Calculated properties

PbSnF2Br2 (P4mm) by r²SCAN → volume 22.2 Å³ per atom
SrAlS2F (P4/mmm) by PET-MAD-S 1.6 (machine-learned potential) → B0 88 GPa
Fe4Co2PtNi (C2/m), +2% biaxial strain in the (001) plane by EAM (force field) → E_strained − E_unstrained 8.027 meV/atom, mean biaxial stress (tension positive) 5.283 GPa
HfCu3 (P63/mmc) by r²SCAN → volume 14.3 Å³ per atom
MoSeTe, 2D sheet by SevenNet-l3i5 (machine-learned potential) (remark: without LO-TO splitting) → top zone-centre optical mode 314 cm⁻¹
antiperovskite Ca3PbO (Pm-3m), at 2 GPa by PET-OMAD-S (machine-learned potential) (remark: without LO-TO splitting) → top zone-centre optical mode 296 cm⁻¹
LaPtBi (P-6m2), at 2 gigapascals by WC → N(E) within ~0.2 eV of EF 0.533 states/eV per atom, mean magnitude of the group velocity on the Fermi surface 3.953 10⁵ m/s
Fe4Pd (I4/mmm) by PET-OMat-S (machine-learned potential) (remark: without LO-TO splitting) → top zone-centre optical mode 274 cm⁻¹
Ga3PSb2 (P3m1), +3% [11-20] uniaxial strain by PET-OMAD-S (machine-learned potential) → volume 25.9 Å³ per atom
ScAlN2 (C2/m) by GGA-PBE → minimum optical phonon frequency ω_min at the Γ point (imaginary modes negative) 196.1 cm⁻¹, average ε∞ 6.302, n_avg (long-wavelength limit, mean over directions) 2.510
Al4HfZrC5 (R3m), under biaxial strain of +0.8% in the (0001) plane by MACE-MPA-0 (machine-learned potential) → E_strained − E_unstrained 2.062 meV/atom, mean biaxial stress (tension positive) 3.311 GPa
Hg3Zn3S5Se (P3m1), under biaxial strain of +1% in the (0001) plane by MACE-MPA-0+D3(BJ) (machine-learned potential) → E_strained − E_unstrained 1.365 meV/atom, mean biaxial stress (tension positive) 0.932 GPa
BiPO4 (Cmmm) by GGA-PBEsol → E_form -1.41 eV per atom [measured: BiPO4 (monoclinic, P21/c): formation enthalpy = -1173 kJ/mol]
Zn2SSe (P3m1) by r²SCAN → hole effective mass mh* harmonically averaged over directions 0.378 mₑ
LuZrPtAu3 (Cm), at 16 gigapascals by PET-MAD-S 1.6 (machine-learned potential) → volume 17.1 Å³ per atom
wolframite-type ScNbO4 (P2/c), under biaxial strain of -2% in the (001) plane by rSCAN → E_strained − E_unstrained 9.755 meV/atom, mean biaxial stress (tension positive) -6.447 GPa
Cs2MnV4O13 (I4mm) by PBE+U → volume 19.6 Å³ per atom
zincite (ZnO), -1.5% [0001] uniaxial strain by GW (G0W0 from PBE) → calculated energy band gap 2.09 eV [measured: unstrained ZnO (hexagonal, P63mc): band gap = 3.35 eV]
NaSbF6 (Fm-3m) by GGA-PBEsol → B0 21 GPa
CuCl2 (Pnnm), -3% biaxial strain in the (010) plane by DFT-LDA (remark: doubtful) → E_strained − E_unstrained 7.211 meV/atom, mean biaxial stress (tension positive) -2.217 GPa
Pb2SeTe (P4mm), -0.5% uniaxial strain along [001] by GFN1-xTB (tight binding) (remark: without LO-TO splitting) → top zone-centre optical mode 148 cm⁻¹
MnCoNi6 (P4/mmm) by DFT-LDA → N(E) within ~0.2 eV of EF 1.271 states/eV per atom, electron spin polarization in an energy window around EF -54.80 %, largest atomic spin magnetic moment 3.022 μB
GeSb2Se2Te2, 2D sheet, uniaxial ε = +2.25% along the shortest lattice translation by DFT-LDA (remark: doubtful: the k-points may have missed a band edge, or a crossing of bands) → electron affinity 5.31 eV
HfTiO4 (I-4m2), at 5 GPa by HSE → calculated minimum direct band gap 4.144 eV